Calculated properties

Formula; Functional; Density of electronic states at εF [per eV per atom]
Th3P4-type U3Sb4; r²SCAN+rVV10; 0.65